Calculated properties

Q: What does r²SCAN with semicore states give for an In atom (bonded to 5 O at 2.07 to 2.22 Å) in amorphous In-Zn oxide (In:Zn = 5:1) (defect-free, quenched sample 4) (remark: such values missed their lab check, which had only other elements; a learned potential made the glass; the sign means little, as η is near 1)?
A: The quadrupole coupling C_Q of ¹¹⁵In is -209 MHz.

Task: estimate the r²SCAN result for an In atom (bonded to 4 O; to 5 O without the defect; 3.08 Å from the defect) at interstitial H (charge -1; as a hydroxyl; nearest metals Ga at 2.4 Å, Ga at 2.5 Å, In at 2.6 Å, Ga at 2.7 Å and In at 2.9 Å) in amorphous mixed oxide of indium, gallium and zinc in the atomic proportions 2:3:1 (remark: such values missed their lab check, which had only other elements; a learned potential made the glass; it may ionize in a larger cell; metals trap two of the electrons, and in HSE06 such forms are almost never as stable as charge +1).
Answer: quadrupole coupling C_Q of ¹¹⁵In -177 MHz and field-gradient asymmetry η 0.56

Task: estimate the HSE06 on r²SCAN geometries result for an In atom (bonded to 6 O; to 5 O without the defect; 3.41 Å from the defect) at an O vacancy holding one H (charge -1; as H on metal; the missing O was bonded to 1 In and 2 Ga; nearest metals Ga at 1.8 Å, In at 2.4 Å, Ga at 2.8 Å, In at 3.4 Å and Ga at 3.5 Å) in amorphous In-Ga-Zn oxide (In:Ga:Zn = 3:2:1) (remark: such values missed their lab check, which had only other elements; a learned potential made the glass; it may ionize in a larger cell; metals trap two of the electrons, and in HSE06 such forms are almost never as stable as charge +1).
Answer: quadrupole coupling C_Q of ¹¹⁵In -249 MHz

Task: estimate the r²SCAN result for an In atom (neighbours O at 2.09, 2.12, 2.12, 2.13, 2.25 and 2.46 Å; nearest metal In at 3.10 Å; 2.59 Å from the defect) at interstitial H (charge +1; as a hydroxyl; nearest metals In at 2.5 Å, In at 2.6 Å, In at 2.6 Å, In at 2.8 Å and In at 3.1 Å) in amorphous mixed oxide of indium, gallium and zinc in the atomic proportions 10:1:1 (remark: such values missed their lab check, which had only other elements; a learned potential made the glass; includes a lasting rearrangement of the glass).
Answer: quadrupole coupling C_Q of ¹¹⁵In 221 MHz and field-gradient asymmetry η 0.27

Task: estimate the HSE06 on r²SCAN geometries result for an In atom (bonded to 5 O; 3.37 Å from the defect) at interstitial H (charge -1; as a hydroxyl; nearest metals Zn at 2.5 Å, Zn at 2.5 Å, In at 2.7 Å, Ga at 2.7 Å and Zn at 3.2 Å) in amorphous mixed oxide of indium, gallium and zinc in the atomic proportions 2:1:3 (remark: such values missed their lab check, which had only other elements; a learned potential made the glass; it may ionize in a larger cell; metals trap two of the electrons, and in HSE06 such forms are almost never as stable as charge +1).
Answer: quadrupole coupling C_Q of ¹¹⁵In 223 MHz

Task: estimate the LAK on r²SCAN geometries result for an In atom (neighbours O at 2.05, 2.11, 2.18 and 2.23 Å; H at 1.71 Å; nearest metal Ga at 3.21 Å; 1.71 Å from the defect) at an O vacancy holding one H (charge -1; as H on metal; the missing O was bonded to 2 In and 1 Ga; nearest metals In at 1.6 Å, Ga at 1.8 Å, In at 2.5 Å, Ga at 3.1 Å and Ga at 3.3 Å) in non-crystalline In-Ga oxide of metal composition In:Ga = 1:2 (remark: such values missed their lab check, which had only other elements; a learned potential made the glass; metals trap two of the electrons, and in HSE06 such forms are almost never as stable as charge +1).
Answer: quadrupole coupling C_Q of ¹¹⁵In -356 MHz and field-gradient asymmetry η 0.30

Q: What does r²SCAN with semicore states give for an In atom (bonded to 6 O at 2.13 to 2.37 Å) in amorphous mixed oxide of indium, gallium and zinc in the atomic proportions 5:1:3 (defect-free, quenched sample 6) (remark: such values missed their lab check, which had only other elements; a learned potential made the glass; the sign means little, as η is near 1)?
A: The quadrupole coupling C_Q of ¹¹⁵In is 101 MHz.

Q: What does LAK on r²SCAN geometries give for an In atom (bonded to 5 O at 2.07 to 2.20 Å) in amorphous In2O3 (defect-free, quenched sample 5) (remark: such values missed their lab check, which had only other elements; a learned potential made the glass)?
A: The quadrupole coupling C_Q of ¹¹⁵In is 182 MHz.

Task: estimate the HSE06 on r²SCAN geometries result for an In atom (bonded to 6 O; 2.69 Å from the defect) at two interstitial H from a split H2 (charge 0; as one H on metal and a hydroxyl; the metals nearest to either H are In at 1.7 Å, Ga at 2.5 Å, In at 2.7 Å, In at 2.8 Å and In at 3.0 Å) in non-crystalline In-Ga oxide of metal composition In:Ga = 2:1 (remark: such values missed their lab check, which had only other elements; a learned potential made the glass).
Answer: quadrupole coupling C_Q of ¹¹⁵In 167 MHz

Q: What does LAK on r²SCAN geometries give for an In atom (bonded to 5 O; 3.51 Å from the defect) at an O vacancy holding two H (charge +2; as one H on metal and a hydroxyl; the missing O was bonded to 2 In and 2 Ga; nearest metals Ga at 1.8 Å, In at 2.4 Å, Ga at 2.4 Å, In at 2.4 Å and Ga at 3.4 Å) in non-crystalline In-Ga oxide of metal composition In:Ga = 3:1 (remark: such values missed their lab check, which had only other elements; a learned potential made the glass)?
A: The quadrupole coupling C_Q of ¹¹⁵In is -240 MHz.

Q: What does LAK on r²SCAN geometries give for an In atom (bonded to 6 O; 3.72 Å from the defect) at an O vacancy (charge 0; the missing O was bonded to 2 In and 1 Ga; nearest metals In at 1.5 Å, In at 2.0 Å, Ga at 2.1 Å, Ga at 3.2 Å and Zn at 3.4 Å) in amorphous mixed oxide of indium, gallium and zinc in the atomic proportions 2:1:2 (remark: such values missed their lab check, which had only other elements; a learned potential made the glass)?
A: The quadrupole coupling C_Q of ¹¹⁵In is -134 MHz.

Q: What does r²SCAN give for an In atom (with a share of the trapped electrons; neighbours O at 2.09, 2.17, 2.26 and 2.31 Å; nearest metal In at 2.85 Å; 1.78 Å from the defect) at an O vacancy (charge 0; the missing O was bonded to 4 In; nearest metals In at 1.8 Å, In at 1.9 Å, In at 2.3 Å, In at 2.8 Å and Zn at 3.8 Å) in amorphous In-Ga-Zn oxide (In:Ga:Zn = 3:1:1) (remark: such values missed their lab check, which had only other elements; a learned potential made the glass; the structure isn't a minimum in HSE06; includes a lasting rearrangement of the glass)?
A: The quadrupole coupling C_Q of ¹¹⁵In is -279 MHz and the field-gradient asymmetry η is 0.40.

Task: estimate the r²SCAN result for an In atom (with a share of the trapped electrons; neighbours O at 2.12, 2.24, 2.33 and 2.45 Å; nearest metal In at 2.99 Å; 2.13 Å from the defect) at an O vacancy holding one H (charge -1; as H on metal; the missing O was bonded to 4 In; nearest metals In at 1.5 Å, In at 2.1 Å, In at 2.2 Å, In at 2.5 Å and Zn at 3.7 Å) in amorphous mixed oxide of indium, gallium and zinc in the atomic proportions 5:1:6 (remark: such values missed their lab check, which had only other elements; a learned potential made the glass; it may ionize in a larger cell; metals trap two of the electrons, and in HSE06 such forms are almost never as stable as charge +1).
Answer: quadrupole coupling C_Q of ¹¹⁵In -335 MHz and field-gradient asymmetry η 0.08

Q: What does r²SCAN with semicore states give for an In atom (bonded to 6 O at 2.13 to 2.28 Å) in non-crystalline In-Ga oxide of metal composition In:Ga = 1:1 (defect-free, quenched sample 7) (remark: such values missed their lab check, which had only other elements; a learned potential made the glass)?
A: The quadrupole coupling C_Q of ¹¹⁵In is 143 MHz.

Task: estimate the r²SCAN result for an In atom (bonded to 5 O; 2.88 Å from the defect) at interstitial H (charge -1; as a hydroxyl; nearest metals Zn at 2.5 Å, Zn at 2.5 Å, In at 2.7 Å, In at 2.9 Å and Zn at 3.0 Å) in non-crystalline In-Zn oxide of metal composition In:Zn = 1:2 (remark: such values missed their lab check, which had only other elements; a learned potential made the glass; it may ionize in a larger cell; metals trap two of the electrons, and in HSE06 such forms are almost never as stable as charge +1; includes a lasting rearrangement of the glass).
Answer: quadrupole coupling C_Q of ¹¹⁵In 111 MHz and field-gradient asymmetry η 0.63

Q: What does r²SCAN give for an In atom (bonded to 6 O; 2.84 Å from the defect) at interstitial H (charge +1; as a hydroxyl; nearest metals Zn at 2.4 Å, Ga at 2.5 Å, Ga at 2.5 Å, In at 2.7 Å and In at 2.8 Å) in amorphous mixed oxide of indium, gallium and zinc in the atomic proportions 1:4:1 (remark: such values missed their lab check, which had only other elements; a learned potential made the glass)?
A: The quadrupole coupling C_Q of ¹¹⁵In is -217 MHz and the field-gradient asymmetry η is 0.61.